DFT results

[PET-OMat-S (machine-learned potential)] NiAs-type SnIr(10-10) (space group P63/mmc), thickness t = 6.9 Å: γ_surf = 1.05 J/m2
[PBE+rVV10L] C54 TiSi2(001), thickness t = 10.7 Å (remark: doubtful: it includes the strain energy of another functional's geometry): γ_surf = 2.18 J/m2
[SevenNet-l3i5 (machine-learned potential)] monoclinic NaOH(010) (space group P21/m), thickness t = 10.1 Å (remark: doubtful): γ_surf = 0.38 J/m2
[PW91+SOC] Te(0001) (space group P3121), thickness t = 8.0 Å (remark: doubtful: it includes the strain energy of another functional's geometry): γ_surf = 0.50 J/m2
[PBEsol] NiCo2Si6(100) (space group I4/mmm), thickness t = 7.5 Å: γ_surf = 1.87 J/m2
[revPBE] B2PSb(11-20) (space group P3m1), thickness t = 5.2 Å (remark: doubtful: it includes the strain energy of another functional's geometry): γ_surf = 0.82 J/m2
[RPBE] K(111) (space group Im-3m), thickness t = 10.6 Å (remark: doubtful: it includes the strain energy of another functional's geometry): γ_surf = 0.12 J/m2 [measured: K (bcc, Im-3m): mean surface energy = 0.149 J/m²]
[LDA] hexagonal Na3P(0001), thickness t = 17.5 Å: γ_surf = 0.44 J/m2
[r2SCAN] Na2ClBr(11-20) (space group R-3m), thickness t = 8.0 Å: γ_surf = 0.34 J/m2
[PBEsol] SiTe2(110) (space group I-42d), thickness t = 20.0 Å: γ_surf = 0.47 J/m2
[r2SCAN] cubic GaAs(110), thickness t = 6.0 Å: γ_surf = 0.76 J/m2 [measured: surface energy = 0.86 J/m² (zinc-blende, (110) face)]
[PET-OMat-S (machine-learned potential)] Sn2PbBaS4(010) (space group C2/m), thickness t = 6.3 Å: γ_surf = 0.44 J/m2
[PET-OMat-S (machine-learned potential)] In3Ag2(10-10) (space group P-3m1), thickness t = 4.1 Å: γ_surf = 0.63 J/m2
[MACE-MPA-0 (machine-learned potential)] bcc Cr(001), thickness t = 7.0 Å: γ_surf = 3.44 J/m2 [measured: Cr (Im-3m): mean surface energy = 2.3 J/m² (at the melting point)]
[PBE] HgSiN2(11-20) (space group P3m1), thickness t = 9.4 Å (remark: doubtful: the cells may differ in a second way, such as a distortion that only some of them made, so their differences needn't come from the stated change): γ_surf = -1.11 J/m2
[PBE] CoMn2O3(001) (space group Immm), thickness t = 8.9 Å (remark: doubtful: it includes the strain energy of another functional's geometry): γ_surf = 1.48 J/m2
[revPBE] Ga3As2Sb (space group Imm2), (010) surface, 18.5 Å film: γ_surf = 0.48 J/m2
[PW91] Co2PtSi6 (space group P-3m1), (10-10) surface, 13.2 Å film (remark: doubtful: it includes the strain energy of another functional's geometry): γ_surf = 1.54 J/m2
[PET-MAD-S 1.6 (machine-learned potential)] SnCu3(0001) (space group P63/mmc), thickness t = 8.4 Å: γ_surf = 1.08 J/m2
[r2SCAN] hexagonal close-packed Ti(0001), thickness t = 16.2 Å: γ_surf = 2.20 J/m2 [measured: Ti (P63/mmc): mean surface energy = 1.7 J/m²]
[WC] PtBaSi3(100) (space group I4mm), thickness t = 8.8 Å (remark: doubtful: it includes the strain energy of another functional's geometry): γ_surf = 1.04 J/m2
[PBEsol] AlInO3 (space group P63/mmc), (10-10) surface, 8.5 Å film: γ_surf = 1.05 J/m2
[PET-OMat-S (machine-learned potential)] AlAg(10-11) (space group R-3m), thickness t = 5.1 Å: γ_surf = 0.82 J/m2
[PBEsol] Sn3SSe2 (space group P-3m1), (10-10) surface, 10.8 Å film: γ_surf = 0.39 J/m2
[r2SCAN] NaCl-type ThS(110), thickness t = 10.0 Å: γ_surf = 1.32 J/m2
[SevenNet-0 (machine-learned potential)] Pb3SSe2(010) (space group Immm), thickness t = 9.1 Å: γ_surf = 0.18 J/m2
[PBEsol] Pb2SeTe(100) (space group C2/m), thickness t = 14.5 Å: γ_surf = 0.39 J/m2
[PET-MAD-S 1.6 (machine-learned potential)] B27 TiSi(010), thickness t = 9.1 Å: γ_surf = 2.04 J/m2
[PET-OMAD-S (machine-learned potential)] MoPt2-type Pt2V(001) (space group Immm), thickness t = 8.4 Å: γ_surf = 2.32 J/m2
[SevenNet-0 (machine-learned potential)] NiAs-type CrSb (space group P63/mmc), (11-20) surface, 8.0 Å film: γ_surf = 0.90 J/m2
[PBE] WMoSi4 (space group Cmmm), (010) surface, 11.7 Å film (remark: doubtful: it includes the strain energy of another functional's geometry): γ_surf = 2.45 J/m2
[PET-OMat-S (machine-learned potential)] AgCo(10-10) (space group P63/mmc), thickness t = 9.2 Å (remark: doubtful): γ_surf = 0.67 J/m2